crystal, case, functional, remark, work of separation between the interfacial TiSi2 layer and the rest of the TiSi2 [J m⁻²]
coincidence interface of C54 TiSi2(001) with Ru(0001), "matched at 1:3 surface cells, rotated by 29.9°, Ru strained by 2% and 1.4%, with a the shortest axis and c the longest", GGA-PBEsol, not checked against measurements; an idealized interface, 3.74